First-principles data

## LaO2 (Immm)
CAM-B3LYP results
calculated smallest direct gap: 7.843 eV

## Ba2CdWO6 (I4/m), under an applied pressure of 6 GPa
r2SCAN results
volume: 14.0 Å³/atom

## Li4CuAsBrCl (Imm2)
r²SCAN+D3(BJ) results
E_form: -1.08 eV atom⁻¹

## ordered KNa0.5Li0.5S (P-4m2)
PET-OMat-S (machine-learned potential) results
volume: 24.5 Å³/atom

## TaVC (P31m)
r2SCAN results
volume: 12.3 Å³/atom

## AlPS2Se2 (C2)
TM results
calculated smallest direct gap: 1.846 eV

## ordered In0.5Ga0.5As0.5Sb0.5 (Pmm2)
LDA results
remark: without LO-TO splitting
highest optical phonon frequency at Γ: 240 1/cm

## Ba2AuInO4 (P4/mmm)
MACE-MPA-0 (machine-learned potential) results
lowest zone-center optical phonon frequency (negative if imaginary): 47.79 1/cm